r²SCAN+rVV10 run on adsorbed Cr monomer at a type-B step (triangular microfacet) on Au(111) finished: dNN(Au) at the step foot = 2.62 Å, adatom Bader charge at the step's foot = 0.86 e, size of the Hirshfeld local spin moment at the step foot = 4.30 Bohr magnetons